DFT results

Q: What does AM05 give for TiAlO3 (R-3, rhombohedral)?
A: The net magnetization is 0.2 μB per atom.

Q: What does vdW-DF-cx give for Sc2NbVO7 (Cm)?
A: The net magnetization is 0.2 μB per atom.

Task: estimate the mBJ result for Cs2MoOF5 (I4mm, tetragonal) ((001) biaxial strain, ε = -3.6%).
Answer: net magnetization 0.1 μB per atom

Q: What does HSE06 give for CoNiCu (I4mm, tetragonal)?
A: The net magnetization is 0.9 μB per atom.

Task: estimate the WC result for Co4Si (I4/m) (-1.5% uniaxial strain along [001]).
Answer: net magnetization 0.9 μB per atom

Task: estimate the r²SCAN-L result for V2CoC (R3m, rhombohedral).
Answer: net magnetization 0.2 μB per atom

Q: What does r²SCAN+rVV10 give for PtPdCoNi3 (R3m, rhombohedral)?
A: The net magnetization is 0.8 μB per atom.

Q: What does BLYP give for Ta2CrMn2Re (C2/m, monoclinic)?
A: The net magnetization is 0.4 μB per atom.

Q: What does AM05+SOC give for TaZrCrRu (P4mm) (on the lattice of TaNbCrRu)?
A: The net magnetization is 0.1 μB per atom.

Task: estimate the r2SCAN result for VAg2 (Cmcm) (remark: not the ground state).
Answer: net magnetization 0.9 μB per atom

Q: What does PBEsol give for CoNi2Ga (P4/mmm, tetragonal)?
A: The net magnetization is 0.5 μB per atom.

Q: What does WC give for Er2Ni2Al (Immm, orthorhombic)?
A: The net magnetization is 1.0 μB per atom.